* CaScTaIr2, (100)-oriented film, approximately 9 Å thick, with Rh on the outermost Ir sites: MS1 work function 3.4 eV
* TaO(110) slab (space group No. 221), t_film = 9.9 Å: hybrid DFT (HSE06) work function 3.1 eV
* TaTe2Br2(110) slab (space group No. 12), t_film = 11.1 Å: DFT (r2SCAN) work function 5.1 eV
* La2PtSe(11-20) slab (space group No. 194), t_film = 10.3 Å: DFT (r2SCAN) work function 2.8 eV
* Ti4SnC2Se(11-20) slab (space group No. 187), t_film = 4.8 Å: DFT-PBEsol work function 3.8 eV
* MnFe2Pt8(100) slab (space group No. 12), t_film = 13.3 Å: r2SCAN+rVV10 work function 4.6 eV
* Ba3Sr2Pd(010) slab (space group No. 71), t_film = 9.3 Å: DFT (r2SCAN) work function 2.4 eV
* FeIr2Rh(100) slab (space group No. 119), t_film = 5.6 Å: DFT-PBEsol work function 5.2 eV
* TiNbPdZn(110) slab (space group No. 99), t_film = 4.0 Å: DFT (r2SCAN) work function 4.0 eV
* In8Sn3(110) slab (space group No. 12), t_film = 13.0 Å: hybrid DFT (HSE06) work function 3.9 eV
* ZrW2MoN2(110) slab (space group No. 99), t_film = 6.4 Å: r2SCAN+rVV10 work function 4.0 eV
* YIr2P2 (space group P4/nmm), (100) surface, 6.1 Å film: DFT-PBEsol work function 4.3 eV
* MgZr2Pt (space group P4mm), (110) surface, 7.0 Å film: DFT (r2SCAN) work function 3.8 eV
* Sc2Rh6B(111) slab (space group No. 225), t_film = 18.3 Å: MS1 work function 4.5 eV
* Pd5Ni(110) slab (space group No. 123), t_film = 7.7 Å: BEEF-vdW work function 5.2 eV
* Ti2Ru3Ga(110) slab (space group No. 123), t_film = 8.6 Å: optPBE-vdW work function 4.7 eV
* MgScIrNi(110) slab (space group No. 216), t_film = 6.6 Å: DFT-PBEsol work function 4.2 eV
* RhNiAl2, (110)-oriented film, approximately 12 Å thick, with Ga on the outermost Al sites: SOGGA work function 4.8 eV
* Zr2Ni2In(110) slab (space group No. 65), t_film = 7.5 Å: r2SCAN+rVV10 work function 3.7 eV
* Ta4Nb5 (space group P-3m1), (10-10) surface, 16.1 Å film: DFT (r2SCAN) work function 3.8 eV
* NbRuRhAl(110) slab (space group No. 99), t_film = 8.5 Å: hybrid DFT (HSE06) work function 4.4 eV
* Ca3Mg2In3(100) slab (space group No. 71), t_film = 11.7 Å: mBEEF work function 3.6 eV
* Nb2WS4Se2, Sb substituting for Se in a sheet, 1 in 8: DFT-PBEsol (remark: doubtful) work function 5.8 eV
* Y3C(010) slab (space group No. 71), t_film = 9.9 Å: r2SCAN+SOC work function 2.7 eV